AM05 run on LuScH2O2Se2 (space group Pm) finished: calculated band gap = 1.53 eV
HSE06 run on Hf5Rh4Cu (space group P4/mmm), (110) surface, 4.6 Å film finished: calculated band gap = 0.00 eV